First-principles data

HCOOH adsorbed on a (0001) ruthenium surface already carrying 1.3 ethylcyclopentadienyl ligands per square nanometer, lateral cell area: 1.59 nm² | rev-vdW-DF2 (remark: this method missed its lab check on clean surfaces; the clean surface's cell may differ in width) | change in adsorbate binding energy from the clean surface (positive = weakened, negative = strengthened) 0.09 eV
gas-phase reaction Al(C2H5)2(CH3) → Al(C2H5)(CH3) + C2H5 | a collision-limit estimate on ωB97M-V//PBE0-D3(BJ) with Lindemann falloff (remark: not checked against measurements) | log10 of the upper limit to the rate constant in s⁻¹ at 300 °C in 100 Pa of N2 -10.4
ZnMe2 adsorbed on bare monoclinic ZrO2(-111), coverage 0.75 per nm², intact | r²SCAN+rVV10 | net charge of the adsorbed species by Bader partitioning 0.00 e | ΔE_vac on adsorption 0.00 eV
the gas-phase ion-pair formation e⁻ + MoBr(CO)2 → Mo(CO)2⁺ + Br⁻ + e⁻ | ωB97M-V//ωB97X-D3(BJ) (remark: not checked against measurements; a ground state's spin is unsure) | thermochemical threshold Eth(0 K) 7.20 eV